Computed values

HgAs2O6 in P-31m, #162, +1.5% (0001) biaxial strain by PBEsol → minimum optical phonon frequency ω_min at the Γ point (imaginary modes negative) 97.93 cm^-1